{"formula": "AlCuAgPt", "sg": "Pmmm, No. 47", "case": "ε_[010] = -1.6%, uniaxial", "xc": "EAM (force field)", "remark": "doubtful: it relaxed to a cell whose proportions differ from the given one's by over 8%", "ΔE vs. the undeformed cell [meV per atom]": 1.110, "tension-positive uniaxial stress [GPa]": -1.496}